(001)-oriented infinite-layer SrCuO2 surface in No. 123, outermost layer a half layer of CuO2, subsurface Sr / r²SCAN / Cu magnetic moment (topmost sites, within atomic spheres): 0.43 Bohr magnetons
AlB2-type tantalum diboride, dilute Co dopant / r²SCAN (remark: it replaces B; with a chemical potential of -0.46 eV for the replaced atom) / heat of solution ΔH_sol from the pure element: -0.96 eV
LaRh2P2 in P4/nmm, (001) surface, ending in half a plane of P over La and, on the other side, ending in half a plane of P over 2 Rh / r²SCAN / mean specific surface energy: 1.35 J m⁻² / directionally averaged mean tensile surface stress f: 0.1 N/m
Ba4Bi2O in No. 107, Bi vacancy, 2a (0, 0, 0.53) / r²SCAN+rVV10 with HSE06 band edges / zero-phonon line (ZPL) for hole capture at q = +1: 0.62 eV / Franck–Condon relaxation energy on hole trapping by the +1 charge state: 0.43 eV / average phonon energy for hole capture in charge state +1: 14 meV / lower-bound estimate of the Huang–Rhys parameter S for hole trapping in charge state +1: 30.3 / classical energy barrier for hole capture by multiphonon emission at charge +1: 0.02 eV
LiHg2PS4 in No. 31 / r²SCAN / E_form: -0.5 eV/atom
Ba3VO5 in I4/mcm, (110) surface, ending in Ba over Ba2O2, from the bulk band edges / r²SCAN+U / IP: 3.5 eV
Si2ON2 in Cmc21, interstitial Si / HSE / (0/−) CTL above the VBM: 4.79 eV / (0/−) CTL below the CBM: 1.80 eV / (−/2−) CTL above the VBM: 4.88 eV / (−/2−) CTL below the CBM: 1.71 eV
Sr4P2Se in Fd-3m, neutral P vacancy, P-rich / r²SCAN+rVV10 / formation enthalpy: 3.4 eV